Simulation summary

Compound  Symmetry  Theory  Atomic volume [A^3/atom]
orthorhombic MnFe2F8  Cmmm  HSE  13.6